First-principles data

| Crystal | Symmetry | Functional | Remark | Compression modulus [GPa] | measured |
|---|---|---|---|---|---|
| Ag3TaSeTe3 | R3m, #160 | PBEsol | - | 56 | - |
| Y3InN | Pm-3m | r2SCAN | - | 92 | - |
| Co2Pt7 | P-31m, #162 | PET-OMat-S (machine-learned potential) | - | 219 | - |
| Mg2ScN | R-3m, #166 | HSE06 | - | 64 | - |
| rock-salt strontium monoxide | Fm-3m, #225 | PBEsol | doubtful | 94 | bulk modulus = 88 GPa (ultrasonics) |
| Ca6Pt2Au | P-31m, #162 | PET-OMat-S (machine-learned potential) | - | 25 | - |
| La2SiBr2 | P-3m1 | PET-OMAD-S+D3(BJ) (machine-learned potential) | - | 31 | - |
| BaAg2TiTeS2Se | P1, #1 | SevenNet-l3i5 (machine-learned potential) | - | 20 | - |